Density, by material and method

chalcopyrite ZnGeAs2 (I-42d): calculated: LDA 5.506 g/cm³; PBE 5.088 g/cm³; r2SCAN+rVV10 5.37 g/cm³; r2SCAN+D4 5.37 g/cm³; r2SCAN 5.3 g/cm³ | experiment: 5.32 g/cm³ (chalcopyrite)
MnAu4 (I4/m): calculated: PBE 16.18 g/cm³; PBEsol 17.11 g/cm³; r2SCAN 16.42 g/cm³ | experiment: 16.7 g/cm³ (ordered tetragonal)
omega-Zr (P6/mmm): calculated: r2SCAN+D4 6.57 g/cm³; PBEsol 6.815 g/cm³; PBE 6.551 g/cm³; r2SCAN 6.547 g/cm³; LDA 7.004 g/cm³ | experiment: 6.59 g/cm³ (ω)
CsAu (Pm-3m): calculated: r2SCAN+rVV10 7.45 g/cm³; PBEsol 7.562 g/cm³; LDA 8.209 g/cm³ | experiment: 7.065 g/cm³ (CsCl type)
alpha-InCl: calculated: r2SCAN+rVV10 4.45 g/cm³ | experiment: 4.19 g/cm³ (yellow form)
barentsite (Na7Al(CO3)2(HCO3)2F4): calculated: r2SCAN 2.6 g/cm³ | experiment: 2.56 g/cm³ (barentsite); 2.55 g/cm³ (barentsite, calculated from X-ray cell)
1T-TiSe2: calculated: rVV10 5.078 g/cm³; r2SCAN+D4 5.1 g/cm³; r2SCAN 4.93 g/cm³; vdW-DF3-opt2 5.36 g/cm³; PBEsol 5.49 g/cm³ | experiment: 5.26 g/cm³ (hexagonal)
Ca3Ga2P4 (C2/c): calculated: HSE06 3.16 g/cm³; r2SCAN 3.18 g/cm³; r2SCAN+rVV10 3.21 g/cm³ | experiment: 3.174 g/cm³ (monoclinic, single crystal, 200 K, X-ray density)